DFT results

monoclinic Al4Ga3BN8 (space group No. 8) by HSE06 → calculated widest gap near the Fermi level 4.279 eV, calculated gap between filled and empty levels 4.279 eV
ZrSi2 (space group C2/c), Cd substituting for Zr, 1 in 10 by PBEsol → density of states within about 0.4 eV of the Fermi level 0.249 states/eV per atom